Calculated properties

HfZrPd<sub>12</sub>In<sub>2</sub> intermetallic (#139); MS-PBEl (remark: doubtful: it includes the strain energy of another functional's geometry); energy of mixing from HfPd6In and ZrPd6In in the P4/mmm structure: -0.133 meV/atom